elementary step IrO3* + * → IrO2* + O* on Ir(111) | r²SCAN+rVV10//rev-vdW-DF2 (remark: this method puts whole depositions too far uphill) | reaction energy (each species adsorbed separately) -0.96 eV
amorphous MoO3 with an OH density of 4.1 nm⁻², as a model of native Mo oxide, reaction HfCp2Me2 → HfC12H16* (in which its Hf-C bond parts; HfCp2Me2 = bis(cyclopentadienyl)dimethylhafnium), 1.46 nm² cell | r²SCAN+rVV10 (remark: not checked against measurements; one patch of a glass that a learned potential made) | reaction energy (from the separated reactants to the adsorbed products) -3.52 eV